Computed values

crystal & symmetry & case & functional & remark & result \\
\hline
hexagonal La2O3 & P-3m1 & Ge_{La}–Si_{La} complex, charge -1, spin 1/2, about C1 symmetry, nucleus: Ge with 2 O at 1.91 to 1.95 Å, part of the defect and with the most spin & r2SCAN on HSE06 geometries & this charge is never the stable one & nuclear quadrupole coupling constant CQ of ⁷³Ge -49.3 MHz; atomic spin population (Voronoi partitioning) 0.503 electrons \\
diamond cubic Si & - & Au_{Si}–Fe_{i} complex, charge +1, spin 1, about Cs symmetry, nucleus: Si with 4 Si at 2.35 to 2.41 Å and 1 Fe at 2.66 Å, 2.66 Å from the atom with the most spin & DD-PBE0 on HSE06 geometries & may be spin-contaminated & atomic spin population (Voronoi partitioning) 0.013 electrons \\
C_Si near the 4H-SiC(11-20)/SiO2 interface & - & a-SiO2 side, 2.1 Å from interface 2, site with 4 O nearest neighbors & HSE06 & one site in one model; includes a wider rearrangement of the stack; involves a charge that breaks a bond of the interface's own; this method missed its lab check; includes rebonding & ΔQ (0/-1) 12.1 amu^½ Å \\
Si3Ge in the P-4m2 structure with 0.521% substitution of Si by C (1.9×10²⁰ cm⁻³) & - & ordered alloy, q = 0 dopants in a periodic supercell, 4 Si first neighbours, undoped-host r2SCAN lattice parameters, -42m site symmetry, scalar-relativistic & LAK on r2SCAN geometries & not checked against measurements; another form is close in energy, and other methods may prefer it & ΔE_VBM (doped minus undoped, host cores aligned) 0.000 eV; Bloch spectral weight of the VB edge 99 %; C character at the top of the valence band 0.3 %; doping-induced conduction band edge shift (aligned at the host cores) -0.007 eV; unfolded spectral weight of the conduction band minimum 99 %; C share of the CB edge 0.0 % \\
lone S ad-atom directly on GaN(10-10), with no layer in between & - & - & PBEsol & the same calculation in r2SCAN+rVV10 missed its lab check on barriers; assumes that the spin changes freely along the path & lowest hopping diffusion barrier 1.717 eV \\
additional Cl atom in a-TiSi & - & average over structural realizations & r2SCAN & not checked against measurements; one hop may have a higher saddle; a saddle's energy may be too low, if the glass itself settled; an unconverged hop may be higher; a learned potential made the glass & zero-point vibrational correction to EP from Cl2 gas 0.02 eV \\
SiO2 on Si(001) & - & Si atom (bonded to 3 Si at 2.34 to 2.40 Å and 1 As at 2.39 Å; bonded to the added As; 1.9 Å into the Si from the interface) at a Si dangling bond (backed by three Si, a model of the Pb1 centre) with As in place of the Si (charge 0; 0.5 Å into the Si from the interface) in a stack & HSE06 & one small model of the interface & ground-state Si partial charge from intrinsic atomic orbitals -0.01 e \\
hydroxylated monoclinic ZrO2(-111) with 2.3 singly coordinated (terminal) OH, 2.3 bridging OH and 2.3 H2O per nm² & - & reaction O-H* + Zr(NMe2)4 → O-Zr(NMe2)3* + HNMe2 (first ligand exchange), 1.33 nm² simulation cell & ωB97M-V//r2SCAN+rVV10 & r2SCAN+rVV10 missed its lab check on barriers; a barrierless path may exist; a lower path may exist; includes a rearrangement after desorption; other bonds change too & overall reaction barrier, maximum energy rise from any state to a subsequent state, including product desorption 0.03 eV \\
freestanding (101)-oriented tetragonal ZrO2 (P42/nmc) thin film with a thickness of 6 cation layers & - & Miller indices referred to the 3.6 × 3.6 × 5.2 Å cell, unpassivated, 1 Sn_Zr per 45 Å² surface cell, dopants in the second cation layer & PBEsol on r2SCAN+rVV10 geometries & the same calculation in r2SCAN+rVV10 missed its lab check & segregation energy from the film's middle (negative if favorable) -0.030 eV per Sn \\
gas-phase dissociative ionization e⁻ + TeMe(OSiMe3) → Te(OSiMe3)⁺ + CH3 + 2 e⁻ & - & - & B2GP-PLYP-D3(BJ)//ωB97X-D3(BJ) & not checked against measurements & 0 K thermochemical threshold energy 9.99 eV \\
Al(dmap)Cl2 adsorbed on Al-terminated NiAl(100) & - & dmap: 1-dimethylamino-2-propoxide & detailed balance with unit sticking on r2SCAN+rVV10//rev-vdW-DF2 & the same calculation in rev-vdW-DF2 missed its lab check on binding energies & log10(k_des/s⁻¹) at 200 °C -11.1; log10(k_des/s⁻¹) at 300 °C -6.0; log10(k_des/s⁻¹) at 400 °C -2.4 \\
Si0.5Ge0.5(100)-(2×1):H surface (initially one H per dimer atom) with HF added at a coverage of 4.9 nm⁻² & - & recoil ejection of SiF3 from the surface, recoil group: whole SiF3, direction: outward normal, surface attachment: 1 Si-Ge bond, depth of group's Si below highest atom: 1.44 Å, cell: 1.22 nm², temperature: 0 K & PBEsol on r2SCAN geometries & not checked against measurements & unrelaxed removal energy of neutral SiF3 (all atoms fixed) 3.30 eV \\
interstitial V in amorphous Ru50Zr50 & - & atom relaxed after insertion at the largest voids, unweighted mean over sites & RPBE on r2SCAN geometries & the same calculation in r2SCAN missed its lab check; a learned potential made the glass; some hops end in hardly any well; single hops understate the barrier to diffusion & migration barrier of the lowest-energy single hop, relative to its starting site 1.10 eV \\
uncovered InP (110) crystal face & - & etch step *PH + HF(g) → F (on 1 In) + *PH-H (HF splitting its H-F bond; once the site has reacted with 1 HF), lateral cell size: 1.47 nm² & r2SCAN+rVV10 & the saddle covers only a later part of the step & P-H distance at the transition state (a bond that the reaction forms) 1.64 Å; scissile F–H bond length in the transition structure 1.22 Å; lower bound on the wavenumber of the unstable (imaginary) mode at the TS 400 cm^-1 \\
monoclinic HfO2 & P21/c & F on O's site next to Lu on Hf's site, charge +1, spin 1/2, on the O site with 3 Hf at a mean 2.08 Å, about C1 symmetry, nucleus: F with 2 Hf at 2.11 to 2.27 Å and 1 Lu at 2.22 Å, part of the defect, 2.8 Å from the atom with the most spin & HSE06 & - & atomic spin population (Voronoi partitioning) 0.001 electrons; spin-up minus spin-down p occupation in the atom's PAW sphere 0.001 electrons \\
O vacancy with extra NH, near the a-HfO2/a-In2O3 interface & - & in the amorphous In2O3, 0.6 Å away from interface 1 & HISS & one site in one model; a lower state of another sort isn't counted; a lower structure may be missing; the passivant doesn't stay bonded at the defect; the defect moves or rebonds away from this site; includes a wider rearrangement of the stack; not checked against measurements & ΔE of passivation exchanging atoms with molecular N2 and H2 (negative means exothermic), EF = midgap of amorphous In2O3 -1.27 eV; ΔE_rxn for passivation from NH3 releasing H2 (exothermic negative), at mid-gap EF of amorphous In2O3 -0.04 eV \\
cubic Mo & Im-3m & complex of an interstitial H atom and a substitutional P_Mo defect, pair at 2.08 Å in a cell of 108 lattice sites, no bridging host atoms, 3 Mo in the first shell of H & RPBE on rescaled r2SCAN geometries & not checked against measurements & Eb (positive if bound) -0.066 eV \\
oxygen vacancy in amorphous In–Ga–O (In:Ga = 2:1) & - & no. of sampled sites that can trap electrons: 29, Fermi level position: CBM & HSE06 & a learned potential made the glass; not checked against measurements & proportion of sites with a stable charge of +2 90 %; proportion of sites with a stable charge of 0 7 %; proportion of sites with a stable charge of +1 3 % \\
GaF3(01-12) at its fivefold site & - & reaction Ga* + 3 F* + pyridine(g) → Ga vacancy + GaF3(py)(g) (py = pyridine) at a top Ga atom (originally bonded to 5 F), 2.01 nm² cell & r2SCAN+rVV10 & not checked against measurements & overall ΔE per removed atom 2.89 eV \\
F⁻-induced Ge-Si bond rupture with NH4⁺ present in the GeH(OH)2-SiH3 cluster model of SiGe in aqueous media & - & 3 extra explicit H2O, [preassociated etchant] = 1 M, associative mechanism & r2SCAN-D4/SMD//B3LYP-D4 & this method missed its lab check & ΔG of the reactant complex vs. separated reactants (25 °C) 9.5 kJ mol⁻¹; ΔG of TS1 for Ge-F bond formation at 25 °C with respect to the separate reactants 38.3 kJ mol⁻¹; free energy of intermediate 1 (adduct) at 25 °C with respect to the separated reactants 25.1 kJ mol⁻¹; ΔG‡(TS2) with respect to the separated reactants for Ge–Si bond scission at 25 °C 133.2 kJ mol⁻¹; free energy of intermediate 2, with the bond cleaved and a new group on the centre, relative to the isolated reactants at 25 °C 116.0 kJ mol⁻¹; Gibbs free energy of TS3 (H transfer) relative to the separated reactants at 25 °C 113.9 kJ mol⁻¹ \\
4H-CSi & P6_3mc & Sc_{Si} defect, 4H polytype, charge 0, spin 1/2, on the quasi-cubic site of Si, about Cs symmetry, nucleus: Sc with 4 C at 2.10 to 2.16 Å, part of the defect, 2.16 Å from the atom with the most spin & r2SCAN on HSE06 geometries & - & atomic spin population (Voronoi partitioning) 0.104 electrons \\
the gas-phase ligand exchange RuH3(O)F + SiH4 → RuH4(O) + SiH3F & - & - & r2SCAN-D4//ωB97X-D3(BJ) & not checked against measurements; a species has a lower, rearranged form & 298 K activation enthalpy for the singlet channel measured from the separated-reactant asymptote 8.0 kJ mol⁻¹ \\
the reaction Rh(EtCp)(chd)* → Rh(cyclo[CH2CHCHCHCHCH])(EtCp)* + H* on Rh(100) & - & chd: 1,3-cyclohexadiene & RPBE//rev-vdW-DF2 & this method puts whole depositions too far uphill; an adsorbate's ring lies on the surface, and has nearly left its metal & reaction energy for separately adsorbed reactants and products -2.00 eV \\
amorphous indium gallium zinc oxide with an atomic ratio of In:Ga:Zn = 2:3:1 & - & O atom (bonded to 1 In and 2 Ga; to 1 In and 3 Ga without the defect; 3.68 Å from the defect) at an O vacancy holding two H (charge +2; as one H on metal and a hydroxyl; the missing O was bonded to 2 In and 2 Ga; nearest metals Ga at 1.9 Å, Ga at 2.4 Å, In at 2.5 Å, In at 3.0 Å and In at 3.4 Å) & r2SCAN & such values missed their lab check; a learned potential made the glass & C_Q(¹⁷O) 5.00 MHz; quadrupolar asymmetry 0.22 \\